RbNaHI [P4mm] | PBE | V/N: 35.0 Å³/atom
Ba4SnPb3S8 [P1] | PET-OMat-S (machine-learned potential) | V/N: 31.8 Å³/atom
CoNi [Pmmn] | MEAM (force field) | V/N: 11.0 Å³/atom
RuCoSi2 [P4/mmm] | PBE | V/N: 11.7 Å³/atom
ordered Hf0.5Ti0.5V2H4 [I-4] | r2SCAN | V/N: 7.8 Å³/atom
ScInO3 [Pna2_1] | MACE-MPA-0 (machine-learned potential) | V/N: 12.2 Å³/atom
Hf2ZrS6 [P-31m] | PBE+D3(BJ) | V/N: 21.6 Å³/atom
ordered Si0.5Ge0.375Sn0.125 [Pm] | PET-OMAD-S (machine-learned potential) | V/N: 22.5 Å³/atom